Cu (Fd-3m) by DFT-PBEsol → lowest optical phonon at the zone centre (negative if imaginary) -57.60 cm⁻¹
SnFe4Ti2C (R-3m) by PET-OMat-S (machine-learned potential) → lowest optical phonon at the zone centre (negative if imaginary) -285.6 cm⁻¹